When a stack of α-In2Se3-type In2S3 (fourfold side up), α-In2Se3-type In2S3 (fourfold side up) and α-In2Se3-type In2S3 (fourfold side down) (bottom to top) in AcBbA BaCcB CaAbC stacking (stacking listed bottom to top, anions in uppercase) is calculated with r2SCAN+rVV10 (remark: not checked against measurements; rough, as the gap is nearly or fully closed), the valence band edge relative to the vacuum level above the top surface (at 0.25 of the distance from Γ to M) is -6.073 eV, the projected weight of the highest-energy valence band state on layer 1 from the bottom is 100 %, the projected weight of the highest-energy valence band state on layer 2 from the bottom is 0.00 %, the projected weight of the highest-energy valence band state on layer 3 from the bottom is 0.00 %, the CBM at Γ vs. vacuum (top surface) is -6.038 eV and the layer-projected weight of the conduction band minimum (CBM) on layer 1 from the bottom is 3 %. We ran r2SCAN+rVV10 on a 60°-aligned WSe2 (bottom)/MoSe2 (top) heterobilayer with stacking order AbA-BaB (anion positions in capital letters, lowest plane first, strained to remove the lattice mismatch) (remark: not checked against measurements) and found that its VBM at Γ relative to the vacuum level above is -5.314 eV, its projected weight of the highest-energy valence band state on layer 1 from the bottom is 59 %, its projected weight of the highest-energy valence band state on layer 2 from the bottom is 41 %, its CB edge position (K point) vs. top vacuum level is -4.001 eV, its layer-projected weight of the conduction band minimum (CBM) on layer 1 from the bottom is 0.00 % and its layer-projected weight of the conduction band minimum (CBM) on layer 2 from the bottom is 100 %. We ran rev-vdW-DF2 with spin-orbit coupling on an antiparallel bilayer of HfSe2 in AbC AcB stacking (at +2% biaxial strain, sites lettered from the bottom, anions in capitals) (remark: not checked against measurements) and found that its VBM at Γ relative to the vacuum level above is -5.592 eV, its projected weight of the highest-energy valence band state on layer 1 from the bottom is 75 %, its projected weight of the highest-energy valence band state on layer 2 from the bottom is 25 %, its conduction band minimum at M relative to the top vacuum level is -5.121 eV, its layer-projected weight of the conduction band minimum (CBM) on layer 1 from the bottom is 10 % and its layer-projected weight of the conduction band minimum (CBM) on layer 2 from the bottom is 90 %. When an antiparallel bilayer of GaSe-type AlTe on InSe in AbbA CbbC stacking (sites lettered from the bottom, anions in capitals, strained to a common lattice) is calculated with rev-vdW-DF2 (remark: not checked against measurements), the vacuum-aligned VBM (upper-side vacuum) is -5.371 eV and the CB edge position vs. top vacuum level is -4.406 eV. We ran rev-vdW-DF2 on AbA-BcB-AbA-BaB-AcA-stacked 5-layer WSe2 (stacking listed bottom to top, anions in uppercase) (remark: not checked against measurements) and found that its vacuum-aligned VBM (upper-side vacuum) is -5.123 eV and its CB edge position vs. top vacuum level is -4.077 eV. When the AbA/CaC/AcA polytype of 3-layer MoS2 (stacking listed bottom to top, anions in uppercase) is calculated with rev-vdW-DF2 (remark: not checked against measurements), the vacuum-aligned VBM (upper-side vacuum) is -5.587 eV and the CB edge position vs. top vacuum level is -4.525 eV. We ran HSE06 on r2SCAN+rVV10 geometries on ML WS2 atop polar ML CuGaP2Se6 (cells: 2×2 on 1×1, polar layer: strained to match, dipole toward WS2, Cu side at the interface) (remark: not checked against measurements) and found that its valence band maximum relative to the vacuum above (at K in the supercell's folded zone) is -6.089 eV, its projected weight of the highest-energy valence band state on layer 1 from the bottom is 67 %, its projected weight of the highest-energy valence band state on layer 2 from the bottom is 33 %, its CBM at Γ of the folded supercell Brillouin zone, referenced to the top vacuum level is -4.161 eV, its layer-projected weight of the conduction band minimum (CBM) on layer 1 from the bottom is 96 % and its layer-projected weight of the conduction band minimum (CBM) on layer 2 from the bottom is 4 %. We ran optB86b-vdW on an antiparallel bilayer of CdI2-type PbCl2 on InSe in AbbA CbA stacking (sites lettered from the bottom, anions in capitals, strained to a common lattice) (remark: not checked against measurements) and found that its vacuum-aligned VBM (upper-side vacuum) is -5.947 eV and its CB edge position vs. top vacuum level is -4.656 eV. We ran optB86b-vdW on a bilayer of H-MoSTe (S-Mo-Te from the bottom) on MoSe2 in AbA CbC stacking (sites lettered from the bottom, anions in capitals, strained to a common lattice) (remark: not checked against measurements) and found that its vacuum-aligned VBM (upper-side vacuum) is -3.895 eV and its CB edge position vs. top vacuum level is -3.483 eV. When a 5-layer stack of H-MoTe2 in AbA BcB CaC AbA BcB stacking (sites lettered from the bottom, anions in capitals) is calculated with optB86b-vdW (remark: not checked against measurements), the vacuum-aligned VBM (upper-side vacuum) is -5.029 eV and the CB edge position vs. top vacuum level is -4.254 eV. When an antiparallel bilayer of GaSe-type AlS on H-MoTe2 in AbA CbbC stacking (anion positions in capital letters, lowest plane first, strained to remove the lattice mismatch) is calculated with r2SCAN+rVV10 (remark: not checked against measurements), the vacuum-aligned VBM at K (upper-side vacuum) is -4.987 eV, the projected weight of the highest-energy valence band state on layer 1 from the bottom is 100 %, the projected weight of the highest-energy valence band state on layer 2 from the bottom is 0.00 %, the conduction band minimum at M relative to the top vacuum level is -4.059 eV, the layer-projected weight of the conduction band minimum (CBM) on layer 1 from the bottom is 3 % and the layer-projected weight of the conduction band minimum (CBM) on layer 2 from the bottom is 97 %. We ran LDA on two-layer PtSe2 with antiparallel alignment and atomic planes ordered AbC AcB from bottom to top (P⊥ = 2 GPa, sites bottom → top, anions uppercase) (remark: not checked against measurements) and found that its vacuum-aligned VBM (upper-side vacuum) is -4.994 eV and its CB edge position vs. top vacuum level is -4.688 eV. When a 5-layer stack of BN in Ab Bc Ab Bc Cb stacking (stacking listed bottom to top, anions in uppercase) is calculated with rev-vdW-DF2 (remark: not checked against measurements), the vacuum-aligned VBM (upper-side vacuum) is -5.899 eV and the CB edge position vs. top vacuum level is -1.725 eV. We ran rev-vdW-DF2 with spin-orbit coupling on a parallel bilayer of MoSi2N4 in AbBcBbA BcCaCcB stacking (sites lettered from the bottom, anions in capitals) (remark: not checked against measurements) and found that its VBM at Γ relative to the vacuum level above is -5.434 eV, its projected weight of the highest-energy valence band state on layer 1 from the bottom is 91 %, its projected weight of the highest-energy valence band state on layer 2 from the bottom is 9 %, its CB edge position (K point) vs. top vacuum level is -3.836 eV, its layer-projected weight of the conduction band minimum (CBM) on layer 1 from the bottom is 0.00 % and its layer-projected weight of the conduction band minimum (CBM) on layer 2 from the bottom is 100 %. When a 4-layer stack of WS2 in AbA BcB CaC AcA stacking (sites lettered from the bottom, anions in capitals) is calculated with rev-vdW-DF2 with spin-orbit coupling (remark: not checked against measurements), the VBM at Γ relative to the vacuum level above is -5.409 eV, the projected weight of the highest-energy valence band state on layer 1 from the bottom is 6 %, the projected weight of the highest-energy valence band state on layer 2 from the bottom is 33 %, the projected weight of the highest-energy valence band state on layer 3 from the bottom is 48 %, the projected weight of the highest-energy valence band state on layer 4 from the bottom is 14 % and the E_CBM(0.53 Γ→K) − E_vac (top side) is -4.419 eV. When an AbbA CbA-stacked antiparallel heterobilayer of PtS2 on GaS (anion positions in capital letters, lowest plane first, strained to remove the lattice mismatch) is calculated with HSE06 on r2SCAN+rVV10 geometries (remark: not checked against measurements), the valence band edge vs. the vacuum level above the top surface (at 0.23 of the way along Γ→K) is -6.600 eV, the projected weight of the highest-energy valence band state on layer 1 from the bottom is 54 %, the projected weight of the highest-energy valence band state on layer 2 from the bottom is 46 %, the conduction-band minimum E_CBM at fractional position 0.46 along Γ→M, with the vacuum level above set to zero is -4.379 eV, the layer-projected weight of the conduction band minimum (CBM) on layer 1 from the bottom is 2 % and the layer-projected weight of the conduction band minimum (CBM) on layer 2 from the bottom is 98 %. When monolayer ZrSe2 on a polar monolayer of α-In2Se3-type In2S3 (1×1 on 1×1 cells, the polar layer strained to fit, the polar layer's dipole towards ZrSe2, which lies on its fourfold side) is calculated with r2SCAN+rVV10 (remark: not checked against measurements), the valence band edge relative to the vacuum level above the top surface (at 0.17 of the distance from Γ to M) is -5.646 eV, the projected weight of the highest-energy valence band state on layer 1 from the bottom is 100 %, the projected weight of the highest-energy valence band state on layer 2 from the bottom is 0.00 %, the conduction band minimum at M relative to the top vacuum level is -5.180 eV, the layer-projected weight of the conduction band minimum (CBM) on layer 1 from the bottom is 1 % and the layer-projected weight of the conduction band minimum (CBM) on layer 2 from the bottom is 99 %. We ran PBEsol on a single layer of SnS-type GeSe (+1% in-plane biaxial strain, relaxed starting from a polar phase) (remark: not checked against measurements) and found that its vacuum-aligned VBM (upper-side vacuum) is -4.484 eV and its CB edge position vs. top vacuum level is -3.506 eV. We ran rev-vdW-DF2 with spin-orbit coupling on two-layer PtS2 with antiparallel alignment and atomic planes ordered AbC AcB from bottom to top (P⊥ = 4 GPa, sites bottom → top, anions uppercase) (remark: not checked against measurements) and found that its valence band edge vs. the vacuum level above the top surface (at 0.23 of the way along Γ→K) is -5.728 eV, its projected weight of the highest-energy valence band state on layer 1 from the bottom is 57 %, its projected weight of the highest-energy valence band state on layer 2 from the bottom is 43 %, its conduction-band minimum E_CBM at fractional position 0.50 along Γ→M, with the vacuum level above set to zero is -4.872 eV, its layer-projected weight of the conduction band minimum (CBM) on layer 1 from the bottom is 36 % and its layer-projected weight of the conduction band minimum (CBM) on layer 2 from the bottom is 64 %. We ran rev-vdW-DF2 with spin-orbit coupling on bilayer WSe2 (bottom)/MoSSe (top, Se-Mo-S going up) with stacking sequence AbA CaC (anion positions in capital letters, lowest plane first, strained to remove the lattice mismatch) (remark: not checked against measurements) and found that its vacuum-aligned VBM at K (upper-side vacuum) is -5.785 eV, its projected weight of the highest-energy valence band state on layer 1 from the bottom is 99 %, its projected weight of the highest-energy valence band state on layer 2 from the bottom is 1 %, its CB edge position (K point) vs. top vacuum level is -4.762 eV, its layer-projected weight of the conduction band minimum (CBM) on layer 1 from the bottom is 0.00 % and its layer-projected weight of the conduction band minimum (CBM) on layer 2 from the bottom is 100 %. When a bilayer of PtSSe (S-Pt-Se from the bottom) on H-MoTe2 in AbA BaC stacking (sites lettered from the bottom, anions in capitals, strained to a common lattice) is calculated with LDA (remark: not checked against measurements), the vacuum-aligned VBM (upper-side vacuum) is -4.879 eV and the CB edge position vs. top vacuum level is -4.398 eV. We ran PBEsol on SnS-structured SnS in the monolayer limit (structural relaxation initialized in a polar state) (remark: not checked against measurements) and found that its vacuum-aligned VBM (upper-side vacuum) is -4.451 eV and its CB edge position vs. top vacuum level is -3.208 eV. When a two-layer ZrSe2 slab with parallel orientation and AbC-AbC stacking order (stacking listed bottom to top, anions in uppercase) is calculated with rev-vdW-DF2 (remark: not checked against measurements), the vacuum-aligned VBM (upper-side vacuum) is -5.720 eV and the CB edge position vs. top vacuum level is -5.396 eV. We ran HSE06 on r2SCAN+rVV10 geometries on a 4-layer stack of InSe in AbbA BaaB AbbA BaaB stacking (stacking listed bottom to top, anions in uppercase) (remark: not checked against measurements) and found that its valence band edge vs. the vacuum level above the top surface (at 0.11 of the way along Γ→K) is -5.957 eV, its projected weight of the highest-energy valence band state on layer 1 from the bottom is 15 %, its projected weight of the highest-energy valence band state on layer 2 from the bottom is 35 %, its projected weight of the highest-energy valence band state on layer 3 from the bottom is 35 %, its projected weight of the highest-energy valence band state on layer 4 from the bottom is 15 % and its CBM at Γ vs. vacuum (top surface) is -4.421 eV. We ran rev-vdW-DF2 with spin-orbit coupling on a bilayer of α-In2Se3 (fourfold side up) on α-In2Se3 (fourfold side down) in AbBcA BaCcB stacking (at -2% biaxial strain, sites lettered from the bottom, anions in capitals) (remark: not checked against measurements; a layer's own planes slip at some shifts, so it may keep its form only by symmetry) and found that its VBM at Γ relative to the vacuum level above is -5.017 eV, its projected weight of the highest-energy valence band state on layer 1 from the bottom is 58 %, its projected weight of the highest-energy valence band state on layer 2 from the bottom is 42 %, its CBM at Γ vs. vacuum (top surface) is -4.567 eV, its layer-projected weight of the conduction band minimum (CBM) on layer 1 from the bottom is 48 % and its layer-projected weight of the conduction band minimum (CBM) on layer 2 from the bottom is 52 %. We ran PBEsol with spin-orbit coupling on a single layer of SnS-type SnTe (+1% in-plane biaxial strain, relaxed starting from a polar phase) (remark: not checked against measurements; it has no polar well) and found that its valence band edge vs. the vacuum level above the top surface (at 0.80 of the way along Γ→Y) is -4.077 eV and its E_CBM(0.83 Γ→Y) − E_vac (top side) is -3.581 eV. When a bilayer of MoSSe (S-Mo-Se from the bottom) in AbA BcB stacking (stacking listed bottom to top, anions in uppercase) is calculated with r2SCAN+rVV10 (remark: not checked against measurements), the VBM at Γ relative to the vacuum level above is -4.740 eV, the projected weight of the highest-energy valence band state on layer 1 from the bottom is 79 %, the projected weight of the highest-energy valence band state on layer 2 from the bottom is 21 %, the CB edge position (K point) vs. top vacuum level is -3.835 eV, the layer-projected weight of the conduction band minimum (CBM) on layer 1 from the bottom is 0.00 % and the layer-projected weight of the conduction band minimum (CBM) on layer 2 from the bottom is 100 %. We ran rev-vdW-DF2 on an anti-aligned PtSe2-on-GaSe bilayer in the AbbA BaC registry (anion positions in capital letters, lowest plane first, strained to remove the lattice mismatch) (remark: not checked against measurements) and found that its vacuum-aligned VBM (upper-side vacuum) is -5.663 eV and its CB edge position vs. top vacuum level is -4.565 eV. We ran HSE06 on r2SCAN+rVV10 geometries on monolayer H-MoTe2 on a polar monolayer of α-In2Se3-type Ga2S3 (1×1 on 1×1 cells, the polar layer strained to fit, the polar layer's dipole towards H-MoTe2, which lies on its fourfold side) (remark: not checked against measurements) and found that its vacuum-aligned VBM at K (upper-side vacuum) is -5.214 eV, its projected weight of the highest-energy valence band state on layer 1 from the bottom is 0.00 %, its projected weight of the highest-energy valence band state on layer 2 from the bottom is 100 %, its CB edge position (K point) vs. top vacuum level is -3.686 eV, its layer-projected weight of the conduction band minimum (CBM) on layer 1 from the bottom is 0.00 % and its layer-projected weight of the conduction band minimum (CBM) on layer 2 from the bottom is 100 %. When a single WS2 sheet on a polar monolayer Ga2S3 substrate of the α-In2Se3 structure type (WS2 (2×2) rotated 30° on the six-coordinate face of the polar monolayer (√3×√3), the latter strained to match and polarized away from the interface) is calculated with HSE06 on r2SCAN+rVV10 geometries (remark: not checked against measurements), the valence band maximum relative to the vacuum above (at K in the supercell's folded zone) is -6.127 eV, the projected weight of the highest-energy valence band state on layer 1 from the bottom is 0.00 %, the projected weight of the highest-energy valence band state on layer 2 from the bottom is 100 %, the CBM at Γ of the folded supercell Brillouin zone, referenced to the top vacuum level is -5.001 eV, the layer-projected weight of the conduction band minimum (CBM) on layer 1 from the bottom is 98 % and the layer-projected weight of the conduction band minimum (CBM) on layer 2 from the bottom is 2 %. We ran optB86b-vdW on 1L SnSe2 on 1L GaSe in parallel orientation with AbbA BcA registry (anion positions in capital letters, lowest plane first, strained to remove the lattice mismatch) (remark: not checked against measurements) and found that its vacuum-aligned VBM (upper-side vacuum) is -5.883 eV and its CB edge position vs. top vacuum level is -5.355 eV. When a 3-layer stack of GaSe in AbbA CaaC AbbA stacking (sites lettered from the bottom, anions in capitals) is calculated with rev-vdW-DF2 (remark: not checked against measurements), the vacuum-aligned VBM (upper-side vacuum) is -5.523 eV and the CB edge position vs. top vacuum level is -4.370 eV.